Simulation summary

Ru6Rh6CuNi3 in Fmm2 by SevenNet-l3i5 (machine-learned potential) → Voigt–Reuss–Hill shear modulus 64.84 GPa, modulus of elasticity (Hill average) 179.3 GPa, ν_VRH 0.383, polycrystalline longitudinal elastic wave velocity vl 5.496 km/s, shear sound speed (polycrystalline) 2.394 km/s, Debye temperature from elastic constants 338.7 K
trigonal ZrTaHf₂S₈ in P3m1 by r2SCAN+rVV10 → bulk modulus K 40 GPa
orthorhombic V₂MnB₄ in Immm by DFT-LDA → DOS within ~0.2 eV of EF 0.423 states/eV per atom, spin polarization P close to the Fermi level 4.13 %, largest local spin magnetic moment μ_spin 1.311 μ_B, E_MAE (easy axis > 0) 0.009 meV per atom, magnetocrystalline anisotropy energy density (positive for an easy axis) 0.180 MJ/m³, μ_orb of the most magnetic element -0.015 μ_B
Pd2CuGa in P4/mmm by WC → DOS within ~0.2 eV of EF 0.185 states/eV per atom, ⟨vF⟩ 6.064 10⁵ m/s
trigonal CdMgS₂ in P3m1 by AM05 → enthalpy of formation -0.95 eV/atom
triclinic AuRbS₂O₈ in P1̄ by SOGGA11-X → calculated electronic band gap 5.83 eV
hexagonal NiTi₆As₂ in P6̄2m by GGA-PBEsol → enthalpy of formation -0.74 eV/atom
trigonal CdSb₂ in P3̄m1 by PET-MAD-S 1.6 (machine-learned potential) → Debye temperature from elastic constants 181.4 K
B2 HfRu in Pm-3m, +3% uniaxial strain along [111], other dimensions held by PET-MAD-S 1.6 (machine-learned potential) → strain energy Es 10.18 meV per atom, longitudinal stress in uniaxial tension (+) or compression (−) 6.247 GPa
SrMnP in P4/nmm by r²SCAN → DOS within ~0.2 eV of EF 0.490 states/eV per atom, spin polarization P close to the Fermi level -52.15 %, largest local spin magnetic moment μ_spin 2.177 μ_B
hexagonal Be₃N₂ in P6₃/mmc, +3% biaxial strain in the (0001) plane, other dimensions held by GGA-PBEsol → electron effective mass m* 0.35 m0
trigonal Zn₂RbCsSbP in P3̄m1 by PET-OMat-S (machine-learned potential) → Voigt–Reuss–Hill shear modulus 17.59 GPa, modulus of elasticity (Hill average) 43.25 GPa, elastic stiffness c11 72.51 GPa, elastic stiffness c12 19.31 GPa, elastic stiffness c13 8.71 GPa, elastic stiffness c33 37.30 GPa
Ba3BiO in Pm-3m, +2% biaxial strain in the (111) plane by r²SCAN → volume 33.1 Å3/atom
Ni2Se3 in R-3 by PET-OMat-S (machine-learned potential) → lowest optical phonon frequency at Γ (imaginary shown as negative) 99.22 cm⁻¹
rhombohedral Sn₂CdCa₄ in R3̄m, at 4 GPa by r²SCAN → volume 28.6 Å3/atom
monoclinic Ni₄CoFe in C2/m, on the lattice of FePdNi4 by PBEsol+DMFT → largest long-lived d-shell local moment in the paramagnetic state 2.543 μ_B, largest instantaneous d-shell magnetic moment 2.768 μ_B